Simulation summary

1. BaY2PdO5 (No. 127): HSE06 theoretical Eg^dir 4.10 eV
2. FeMo2O4 (No. 12): r²SCAN+U theoretical Eg^dir 3.02 eV